Simulation summary

## Ti4GePN2 (#187)
WC results
formation energy: -1.47 eV per atom

## WSn2SSe5 (#156)
mBEEF results
remark: doubtful: it includes the strain energy of another functional's geometry
formation energy: -0.19 eV per atom

## CdInGaSe2Te2 (#5)
DFT (LDA) results
remark: doubtful: it includes the strain energy of another functional's geometry
formation energy: -0.40 eV per atom

## LaCl2Br (#166)
DFT (LDA) results
formation energy: -2.44 eV per atom